First-principles data

crystal  space group  theory  result
S4TeZr  C2/m, monoclinic  r2SCAN+rVV10  electron affinity of the monolayer 4.78 eV; overall nucleus-to-nucleus thickness of the 2D sheet 2.95 Å; strain ε of the layer when freed from the bulk 0.0 %; interlayer distance in the bulk crystal 5.85 Å; shortest interatomic distance between layers 3.58 Å
AuBaS6  P-1, triclinic  r2SCAN+rVV10  electron affinity of the monolayer 5.50 eV; overall nucleus-to-nucleus thickness of the 2D sheet 3.82 Å; interlayer distance in the bulk crystal 5.73 Å; shortest interatomic distance between layers 3.15 Å